Simulation summary

Within transition-state theory on r²SCAN+rVV10 (no better than guessing on published processes), the initial uptake of dicarbonyl(methylcyclopentadienyl)(nitrosyl)molybdenum after the inhibitor acetic acid (100 Pa; a full layer wherever it stays) on bare Mo(110) versus amorphous Si3N4 with 4.3 NH2 and 4.3 NH per nm² (precursor at 10 Pa) (remark: this method missed its lab check on sticking probabilities; first steps on ideal surfaces, not a film's selectivity; one patch of a glass that a learned potential made; the slab has a lower form; this approach missed its lab check on selectivity; uptake on Si3N4 may be too high) is found to have a log10 of the uptake rate on Mo(110) over that on Si3N4 (150 °C) of 19.7.